crystal, space group, system, theory, remark, computed band gap [eV], experiment
TiHf2S6, "P-31m, #162", -, r²SCAN+rVV10, -, 0.83, -
Mn2VZrHf2Si4, "Cm, #8", -, HISS+SOC, -, 0.00, -
cesium hexafluorotantalate(V), "R-3m, #166", using the RbTaF6 cell parameters, HSE06, -, 8.53, -
Co5Cr2Mn, "Cmmm, #65", -, r²SCAN, -, 0.00, -
B2 iron monosilicide, -, -0.5% axial strain in the [001] direction, HSE06, -, 0.00, "unstrained FeSi (P213): band gap 0.04 eV (approximate, correlated semiconductor, low-temperature gap)"
GeTiO4, "C2, #5", -, HSE06, -, 5.83, -
CdPd8, "I4/mmm, #139", -, optB88-vdW, -, 0.00, -
C3H9ClSi, "P21/m, #11", -, rVV10, -, 5.61, -
Y2GeC, "P63/mmc, #194", -, HISS, -, 0.00, -
Zn2BeMgTe4, "P3m1, #156", -, HLE17, -, 2.42, -
ZrHf4S9Se, "P3m1, #156", -, rev-vdW-DF2, -, 0.34, -
CsCl3, "R-3m, #166", -, vdW-DF-cx, doubtful: it relaxed to a cell whose proportions differ from the given one's by over 8%, 2.41, -
In3AuPt2La3, "P-62m, #189", -, HSEsol, -, 0.00, -
In2Co, "Fddd, #70", -, r²SCAN+rVV10, -, 0.00, -
Ga5AlN5As, "P3m1, #156", at a pressure of 6 GPa, HSE06, -, 0.00, -
NbTlBa2O6, "R-3, #148", -, GGA-PBEsol, -, 2.26, -
VMnSe3, "P21/m, #11", "+2.25% equibiaxial strain in (001), other strain components zero", HSE06, -, 0.00, -
C8H24N6NiO4, P-1, -, HSE06+SOC, -, 3.66, -
FeLuSr2O6, "Fm-3m, #225", -, HSE06, not the ground state, 1.77, -
Al3CuAg4, "P2/m, #10", -, HSE06, -, 0.00, -
ordered Mg0.5Zn0.5O, "P3m1, #156", -1.5% axial strain in the [11-20] direction, r²SCAN, -, 2.28, Mg0.5Zn0.5O (alloy): band gap 4.5 eV (film)
AlIn4N3Sb2, "Cm, #8", -, HSE06, -, 0.00, -
Hf2OCl5, "I4/mmm, #139", (001)-plane biaxial strain: +2%, HSE06, -, 0.00, -
AlGa4In2Sb7, "R3m, #160", -, HLE17, -, 0.00, -